First-principles data

| formula | symmetry | system | functional | electronic contribution to the dielectric constant as entered in AMSET |
|---|---|---|---|---|
| BeSiAsP | Cc, monoclinic | - | perturbation theory (r2SCAN) | 9.2 |
| Cu2Al2Se3S | C2 | - | perturbation theory (r2SCAN) | 6.7 |
| AgScSe<sub>2</sub> | P-3m1, trigonal | - | perturbation theory (r2SCAN) | 10.2 |
| GaAl<sub>2</sub>N<sub>3</sub> | Cmc2<sub>1</sub>, orthorhombic | temperature: 600, bands: hse06, carriers: holes, doping: 19 | perturbation theory (r2SCAN) | 4.6 |
| Nb<sub>2</sub>Te<sub>9</sub> | P-1, triclinic | - | perturbation theory (r2SCAN) | 13.4 |
| ZnAl2GeN4 | Pmn21 | temperature: 900, bands: hse06, carriers: electrons, doping: 19 | perturbation theory (r2SCAN) | 4.8 |
| CdBe<sub>2</sub>Se<sub>3</sub> | Fdd2, orthorhombic | - | perturbation theory (r2SCAN) | 6.0 |
| BaYCuTe3 | Cmcm | - | perturbation theory (r2SCAN) | 8.1 |